First-principles data

Calculations on WB4 (P6_3/mmc) with PBEsol yield an elastic tensor component C33 of 992.8 GPa, an elastic tensor component C44 of 185.2 GPa, an isotropic Poisson ratio (VRH) of 0.204, a longitudinal sound speed in the polycrystalline material of 8.143 km/s, a v_t (polycrystal) of 4.965 km/s and a θ_D from elastic constants of 810.1 K.

With PBEsol, we obtain for MgScAu2Si2 (P-6m2) an elastic tensor component C33 of 146.8 GPa, an elastic tensor component C44 of 56.12 GPa, an isotropic Poisson ratio (VRH) of 0.279, a longitudinal sound speed in the polycrystalline material of 4.799 km/s, a v_t (polycrystal) of 2.658 km/s and a θ_D from elastic constants of 341.7 K.

With PBEsol, we obtain for Ba2SbZnN (P4/mmm) an elastic tensor component C33 of 99.19 GPa, an elastic tensor component C44 of 25.01 GPa, an isotropic Poisson ratio (VRH) of 0.255, a longitudinal sound speed in the polycrystalline material of 3.717 km/s, a v_t (polycrystal) of 2.131 km/s and a θ_D from elastic constants of 233.6 K.

With PBEsol, we obtain for SrAg2GeSi (I4mm) an elastic tensor component C33 of 137.4 GPa, an elastic tensor component C44 of 49.65 GPa, a polarization-averaged intraband plasma energy of 5.365 eV, an intraband plasma energy for polarisation parallel to the basal plane of 4.978 eV, a c-axis Drude plasma frequency of 6.065 eV and a directionally averaged resistivity–mean free path product of 14.88 10⁻¹⁶ Ω m².

With PBEsol, we obtain for BaIrRhP2 (I-4m2) an elastic tensor component C33 of 125.7 GPa, an elastic tensor component C44 of 36.17 GPa, a polarization-averaged intraband plasma energy of 4.275 eV, an intraband plasma energy for polarisation parallel to the basal plane of 4.316 eV, a c-axis Drude plasma frequency of 4.194 eV and a directionally averaged resistivity–mean free path product of 14.62 10⁻¹⁶ Ω m².

Calculations on TlMgAlCl6 (P312) with HSE06 yield an elastic tensor component C33 of 23.06 GPa, an elastic tensor component C44 of 6.71 GPa, an isotropic Poisson ratio (VRH) of 0.308, a longitudinal sound speed in the polycrystalline material of 3.282 km/s, a v_t (polycrystal) of 1.730 km/s and a θ_D from elastic constants of 189.7 K.

With PBEsol, we obtain for Ta3MoN4 (P-6m2) an elastic tensor component C33 of 810.6 GPa, an elastic tensor component C44 of 191.9 GPa, an isotropic Poisson ratio (VRH) of 0.245, a longitudinal sound speed in the polycrystalline material of 6.926 km/s, a v_t (polycrystal) of 4.025 km/s and a θ_D from elastic constants of 608.2 K.

With HSE06, we obtain for BaCaCu2Ag2 (P-3m1) an elastic tensor component C33 of 35.34 GPa, an elastic tensor component C44 of 19.07 GPa, an isotropic Poisson ratio (VRH) of 0.322, a longitudinal sound speed in the polycrystalline material of 3.186 km/s, a v_t (polycrystal) of 1.634 km/s and a θ_D from elastic constants of 186.3 K.

With PBEsol, we obtain for Ta4WC2N3 (P3m1) an elastic tensor component C33 of 865.3 GPa, an elastic tensor component C44 of 227.3 GPa, an isotropic Poisson ratio (VRH) of 0.228, a longitudinal sound speed in the polycrystalline material of 6.655 km/s, a v_t (polycrystal) of 3.952 km/s and a θ_D from elastic constants of 591.3 K.

Calculations on La5C (R-3m) with r2SCAN yield an elastic tensor component C33 of 54.44 GPa, an elastic tensor component C44 of 3.07 GPa, an isotropic Poisson ratio (VRH) of 0.344, a longitudinal sound speed in the polycrystalline material of 2.679 km/s, a v_t (polycrystal) of 1.305 km/s and a θ_D from elastic constants of 136.2 K.

Calculations on LaSnN (P4/nmm) with HSE06 yield an elastic tensor component C33 of 35.84 GPa, an elastic tensor component C44 of 0.67 GPa and an isotropic Poisson ratio (VRH) of 0.402.

With PBEsol, we obtain for Ir5CuAl4 (P4/mmm) an elastic tensor component C33 of 388.0 GPa, an elastic tensor component C44 of 142.2 GPa, an isotropic Poisson ratio (VRH) of 0.279, a longitudinal sound speed in the polycrystalline material of 5.446 km/s, a v_t (polycrystal) of 3.015 km/s and a θ_D from elastic constants of 422.9 K.

Calculations on ScZrCu4Ga2 (P-6m2) with PBEsol yield an elastic tensor component C33 of 225.5 GPa, an elastic tensor component C44 of 53.48 GPa, an isotropic Poisson ratio (VRH) of 0.291, a longitudinal sound speed in the polycrystalline material of 5.343 km/s, a v_t (polycrystal) of 2.900 km/s and a θ_D from elastic constants of 392.0 K.

Calculations on ScGeSb (P4/nmm) with HSE06 yield an elastic tensor component C33 of 153.6 GPa, an elastic tensor component C44 of 58.16 GPa, an isotropic Poisson ratio (VRH) of 0.214, a longitudinal sound speed in the polycrystalline material of 5.094 km/s, a v_t (polycrystal) of 3.074 km/s and a θ_D from elastic constants of 365.4 K.

Calculations on SnZnSe2 (R3m) with LDA yield an elastic tensor component C33 of 40.42 GPa, an elastic tensor component C44 of 10.83 GPa and an isotropic Poisson ratio (VRH) of 0.272.

With rVV10, we obtain for Hf4ZrS9Te (P3m1) an elastic tensor component C33 of 43.08 GPa, an elastic tensor component C44 of 9.81 GPa and an isotropic Poisson ratio (VRH) of 0.241.

Calculations on ScRhGa5 (P4/mmm) with PBEsol yield an elastic tensor component C33 of 177.9 GPa, an elastic tensor component C44 of 49.04 GPa, an isotropic Poisson ratio (VRH) of 0.306, a longitudinal sound speed in the polycrystalline material of 4.818 km/s, a v_t (polycrystal) of 2.546 km/s and a θ_D from elastic constants of 332.6 K.

Calculations on CsPdO6I (P312) with PBEsol yield an elastic tensor component C33 of 56.94 GPa, an elastic tensor component C44 of 11.79 GPa, an isotropic Poisson ratio (VRH) of 0.310, a longitudinal sound speed in the polycrystalline material of 4.135 km/s, a v_t (polycrystal) of 2.169 km/s and a θ_D from elastic constants of 278.8 K.

With PBEsol, we obtain for Ba2PbS3 (P-3m1) an elastic tensor component C33 of 73.44 GPa, an elastic tensor component C44 of 38.53 GPa, an isotropic Poisson ratio (VRH) of 0.278, a longitudinal sound speed in the polycrystalline material of 3.984 km/s, a v_t (polycrystal) of 2.208 km/s and a θ_D from elastic constants of 236.6 K.

Calculations on Zr2Ti2PbAs (I4mm) with PBEsol yield an elastic tensor component C33 of 217.3 GPa, an elastic tensor component C44 of 69.18 GPa, an isotropic Poisson ratio (VRH) of 0.298, a longitudinal sound speed in the polycrystalline material of 5.049 km/s, a v_t (polycrystal) of 2.708 km/s and a θ_D from elastic constants of 336.9 K.

Calculations on SnCd5Se5Te (P3m1) with PBEsol yield an elastic tensor component C33 of 96.49 GPa, an elastic tensor component C44 of 33.06 GPa, an isotropic Poisson ratio (VRH) of 0.315, a longitudinal sound speed in the polycrystalline material of 3.823 km/s, a v_t (polycrystal) of 1.987 km/s and a θ_D from elastic constants of 230.7 K.

Calculations on Ca2Au2PSb (P3m1) with HSE06 yield an elastic tensor component C33 of 68.53 GPa, an elastic tensor component C44 of 24.27 GPa, an isotropic Poisson ratio (VRH) of 0.281, a longitudinal sound speed in the polycrystalline material of 3.695 km/s, a v_t (polycrystal) of 2.039 km/s and a θ_D from elastic constants of 236.6 K.

With r2SCAN, we obtain for Zr3Sc3Ru2Rh4 (I4/mmm) an elastic tensor component C33 of 270.7 GPa, an elastic tensor component C44 of 57.55 GPa, an isotropic Poisson ratio (VRH) of 0.332, a longitudinal sound speed in the polycrystalline material of 5.495 km/s, a v_t (polycrystal) of 2.756 km/s and a θ_D from elastic constants of 357.7 K.

Calculations on WPt5 (P-62m) with PBEsol yield an elastic tensor component C33 of 475.6 GPa, an elastic tensor component C44 of 51.09 GPa, an isotropic Poisson ratio (VRH) of 0.376, a longitudinal sound speed in the polycrystalline material of 4.423 km/s, a v_t (polycrystal) of 1.973 km/s and a θ_D from elastic constants of 268.5 K.